Simulation summary

Q: What does PBEsol on HSE06 geometries give for the F–Mg complex (F_C–Mg_Si) in 4H-SiC (4H polytype, charge 0, spin 1/2, on the hexagonal site of C and the quasi-cubic site of Si, about C1 symmetry, nucleus: Si with 4 C at 1.86 to 1.89 Å, 2.93 Å from the atom with the most spin) (remark: this charge is never the stable one; the isotropic part lacks core polarization)?
A: The ²⁹Si isotropic hf coupling (A_xx + A_yy + A_zz)/3 is -18.7 MHz and the axial component b of the ²⁹Si hyperfine tensor (A∥ = a + 2b) is -1.59 MHz.

Task: estimate the hybrid DFT (HSE06) result for the Pt–S complex (Pt_Si–S_Si) in diamond cubic Si (charge 0, spin 1, about C3v symmetry, nucleus: Si with 4 Si at 2.36 Å, 3.8 Å from the atom with the most spin, mean of 6 alike) (remark: the ground state is unsure; sensitive to the k-mesh; rough, as it's sensitive to the k-mesh; the isotropic part lacks core polarization).
Answer: ²⁹Si isotropic hf coupling (A_xx + A_yy + A_zz)/3 -20.8 MHz and axial component b of the ²⁹Si hyperfine tensor (A∥ = a + 2b) -1.94 MHz

Task: estimate the hybrid DFT (HSE06) result for the B–Hf complex (B_Si–Hf_Si) in β-Si₃N₄ (charge 0, spin 1/2, about Cs symmetry, nucleus: Si with 4 N at 1.73 to 1.76 Å, 3.2 Å from the atom with the most spin, mean of 2 alike) (remark: the isotropic part lacks core polarization).
Answer: ²⁹Si isotropic hf coupling (A_xx + A_yy + A_zz)/3 4.89 MHz and axial component b of the ²⁹Si hyperfine tensor (A∥ = a + 2b) -0.60 MHz